DFT results

r2SCAN+rVV10 run on Ba6Bi4O (P4/mnc, #128) finished: enthalpy of formation = -1.4 eV per atom
DFT (r2SCAN) run on Ir4GeSb3 (P21/m, #11) finished: enthalpy of formation = -0.2 eV per atom
r2SCAN-L run on Ru4GaAl4Ge (Pmma, #51) finished: enthalpy of formation = -0.6 eV per atom
r2SCAN+U run on Gd7Cu16ZnO32 (P1, #1) finished: enthalpy of formation = -1.7 eV per atom
r2SCAN+rVV10 run on CsAg (Pm-3m, #221) finished: enthalpy of formation = 0.1 eV per atom
HSEsol run on Mg12Cd5InSe6S12 (Cm) finished: enthalpy of formation = -1.2 eV per atom
DFT (r2SCAN) run on SrYAgTe3 (Pnma, #62) finished: enthalpy of formation = -1.4 eV per atom
r2SCAN+rVV10 run on Ba3H2Si2O6 (P-3m1, #164) finished: enthalpy of formation = -2.6 eV per atom
r2SCAN+rVV10 run on SrSnGe (P3m1) finished: enthalpy of formation = -0.6 eV per atom
DFT (r2SCAN) run on Ca3SbN (P63/mmc) finished: enthalpy of formation = -1.3 eV per atom
DFT (r2SCAN) run on half-Heusler HfIrSb finished: enthalpy of formation = -1.1 eV per atom
DFT (r2SCAN) run on Ti(SO4)(OH)2 (P-1, #2) finished: enthalpy of formation = -1.8 eV per atom
DFT (r2SCAN) run on SrAgGa6 (P4/mmm, #123) finished: enthalpy of formation = -0.3 eV per atom
r2SCAN+rVV10 run on Sm6Ge3Se14 (P3, #143) finished: enthalpy of formation = -1.6 eV per atom
DFT (r2SCAN) run on MgWO4·H2O (Pnma, #62) finished: enthalpy of formation = -2.1 eV per atom
B3LYP run on Mg2Pt3O8 (R-3m, #166) finished: enthalpy of formation = -1.4 eV per atom
DFT (r2SCAN) run on Ti3C2O2 (R-3m) finished: enthalpy of formation = -1.9 eV per atom
DFT (PBEsol) run on HfNb4C5 (I4/mmm) finished: enthalpy of formation = -0.7 eV per atom
DFT (LDA) run on Y23Ir20 (P-3m1, #164) finished: enthalpy of formation = -0.8 eV per atom
r2SCAN+U run on Ac2FeAlO6 (Fm-3m) finished: enthalpy of formation = -3.3 eV per atom
DFT (PBEsol) run on Na3GaWN4 (Pnna, #52) finished: enthalpy of formation = -0.4 eV per atom
DFT (r2SCAN) run on CaNiZn2 (Cmcm) finished: enthalpy of formation = -0.3 eV per atom
rev-vdW-DF2 run on Ga8SbBr8Cl7 (P2, #3) finished: enthalpy of formation = -0.8 eV per atom
DFT (r2SCAN) run on Cs20IrAs3S16F8 (Cm) finished: enthalpy of formation = -1.6 eV per atom